DFT results

According to PET-OMat-S (machine-learned potential), GaTlNa2Se6 [Cm] has a lowest q = 0 optical phonon frequency ν_opt (minus sign if imaginary) of 16.18 cm-1. At the r2SCAN level, CaBaOTe [P6_3mc] (remark: without LO-TO splitting) shows a top zone-centre optical mode of 547 cm-1. According to PBEsol, Ba2Cu3AgO4 [C2/m] (+2% uniaxial strain along [010]) has a low-frequency dielectric constant of 17.8. According to HSE03+SOC, YBa [P-3m1] (remark: doubtful) has a ⟨vF⟩ of 2.028 10⁵ m/s. According to r2SCAN, BaBeSbH [P3m1] has a theoretical minimum direct band gap of 2.391 eV. At the DSH level, ordered Cs0.5Rb0.5InI2 [C2] shows a theoretical bandgap of 3.73 eV. At the r2SCAN+D3(BJ) level, GeIBr2 [C2/m] shows a volume of 38.3 Å³ per atom. According to r2SCAN+D3(BJ), Al3GaIn2P6 [P31m] (remark: doubtful: it includes the strain energy of another functional's geometry) has a formation enthalpy of -0.55 eV atom⁻¹.